DFT results

At the optB88-vdW//rev-vdW-DF2 level, C2H2* → 2 CH* on Si-terminated CoSi2(111) (remark: the same calculation in rev-vdW-DF2 missed its lab check; the saddle has no imaginary mode on a rigid slab) shows an ETS − EIS, with the adsorbed reactant as initial state of 2.03 eV and a saddle-point energy with respect to the gaseous reactant of -0.37 eV.
According to optB88-vdW//rev-vdW-DF2, the surface reaction ScCl2_ads → ScCl_ads + Cl_ads on Al3Sc(111), Al/Sc termination (remark: the same calculation in rev-vdW-DF2 missed its lab check; the top lies below the separated reactants or products) has an ETS − EIS, with the adsorbed reactant as initial state of 0.88 eV.
According to RPBE//rev-vdW-DF2, the decomposition of surface-bound CH3CHI to surface-bound CH3CH and iodine adatom on Cu(111) has an ETS − EIS, with the adsorbed reactant as initial state of 0.15 eV.
At the rev-vdW-DF2 level, the reaction MoO(Cp)* → Mo(Cp)* + O* on Mo(321) (remark: this method missed its lab check) shows an ETS − EIS, with the adsorbed reactant as initial state of 0.44 eV.
At the r2SCAN+rVV10//rev-vdW-DF2 level, the reaction Ru(C2H5)Cp(CO)2* → Ru(C2H4)Cp(CO)2* + H* on Ru(0001) precovered with 1.3 (Cp) per nm² (simulation cell of 1.59 nm² in the surface plane) (remark: the same calculation in rev-vdW-DF2 missed its lab check on clean surfaces' barriers) shows an ETS − EIS, with the adsorbed reactant as initial state of 0.77 eV, a saddle-point energy with respect to the gaseous reactant of -2.47 eV and an ETS(covered) − ETS(clean), both relative to the gas phase of 0.13 eV.
At the optB88-vdW//rev-vdW-DF2 level, the reaction CH3C(C)CH2* → CH3C(C)CH* + H* on Al-terminated Al3Ti(110) (remark: the same calculation in rev-vdW-DF2 missed its lab check) shows an ETS − EIS, with the adsorbed reactant as initial state of 1.33 eV.
At the optB88-vdW//rev-vdW-DF2 level, the decomposition of surface-bound BF3 to surface-bound BF2 and fluorine adatom on Ir(211) (remark: the same calculation in rev-vdW-DF2 missed its lab check) shows an ETS − EIS, with the adsorbed reactant as initial state of 0.39 eV and a saddle-point energy with respect to the gaseous reactant of 0.08 eV.
At the rev-vdW-DF2 level, the surface reaction C2H2_ads → CHC_ads + H_ads on CoSi(100), Co/Si termination (remark: this method missed its lab check) shows an ETS − EIS, with the adsorbed reactant as initial state of 0.79 eV and a saddle-point energy with respect to the gaseous reactant of -1.28 eV.
At the rev-vdW-DF2 level, SiH3Cl* → SiH2Cl* + H* on F-precovered, Si-terminated tetragonal MoSi2(112) (14.5 F/nm²) (simulation cell of 1.24 nm² in the surface plane) (remark: this method missed its lab check on clean surfaces' barriers; the surface itself rearranges; the layer has a lower arrangement that the search missed; the layer rearranges into a higher form than its reference, and a lower one may exist; may include a further rebuilding of the surface) shows an ETS − EIS, with the adsorbed reactant as initial state of 1.39 eV.
At the RPBE//rev-vdW-DF2 level, scission of surface-bound IrH(PF3)3 into surface-bound IrH(PF3)2 and PF3 on the Al/Ir termination of IrAl(110) (remark: the barrier may be too low, as DFT didn't follow the whole path) shows an ETS − EIS, with the adsorbed reactant as initial state of 0.50 eV.
At the optB88-vdW//rev-vdW-DF2 level, CNH2* dissociation into NH2* and C* on the Al-terminated γ-TiAl(110) surface (remark: the same calculation in rev-vdW-DF2 missed its lab check) shows an ETS − EIS, with the adsorbed reactant as initial state of 0.60 eV.
According to r2SCAN+rVV10//rev-vdW-DF2, the decomposition of surface-bound CH3C(C)OH to surface-bound CH2C(C)OH and hydrogen adatom on Rh(211) (remark: the same calculation in rev-vdW-DF2 missed its lab check; the slab's lower magnetic state isn't used) has an ETS − EIS, with the adsorbed reactant as initial state of 0.29 eV.
According to r2SCAN+rVV10//rev-vdW-DF2, the reaction Al(N(CH3)2)(acac)* → Al(acac)* + N(CH3)2* on Al-terminated θ-CuAl2(001) (acac: acetylacetonate) (remark: the same calculation in rev-vdW-DF2 missed its lab check) has an ETS − EIS, with the adsorbed reactant as initial state of 1.01 eV.
According to r2SCAN+rVV10//rev-vdW-DF2, the reaction SiIOC(CH3)(CHC(CH3)(O))* → acac* + SiI* on Si-terminated MnP-type RhSi(011) (axes b < a < c) (acac: acetylacetonate) (remark: the same calculation in rev-vdW-DF2 missed its lab check) has an ETS − EIS, with the adsorbed reactant as initial state of 1.59 eV.
According to r2SCAN+rVV10//rev-vdW-DF2, the reaction Al(CH3)2* → Al(CH3)* + CH3* on Al/Ni-terminated NiAl(110) precovered with 6.4 CH per nm² (simulation cell of 0.94 nm² in the surface plane) (remark: the same calculation in rev-vdW-DF2 missed its lab check on clean surfaces' barriers; the layer has a lower arrangement that the search missed) has an ETS − EIS, with the adsorbed reactant as initial state of 0.55 eV and an ETS(covered) − ETS(clean), both relative to the gas phase of -0.02 eV.
At the RPBE//rev-vdW-DF2 level, surface decomposition of SiClF* to SiCl* + F* on the Si termination of TiSi2(111) in the C54 phase shows an ETS − EIS, with the adsorbed reactant as initial state of 0.80 eV.